compound & space group & system & functional & remark & result \\
\hline
GeC & P-6m2 & - & PET-OMat-S (machine-learned potential) & doubtful: it includes the strain energy of another functional's geometry & formation energy 0.79 eV per atom \\
GaAl4As5 & Imm2 & (100) surface, 8.0 Å film & GGA-PBEsol & - & average nearest-neighbour interatomic distance 2.441 Å; distance between the top and bottom atomic planes of the slab 6.547 Å; shortest interatomic distance 2.429 Å \\
β-InSe & P63/mmc & sheet, 3 layers & rVV10 & - & valence band maximum below the vacuum level 5.63 eV \\
TeSe2 & P43212 & neutral Se-on-Te antisite, 24-atom cell, Se-rich & GGA-PBEsol & doubtful: it includes the strain energy of another functional's geometry & formation energy 0.77 eV \\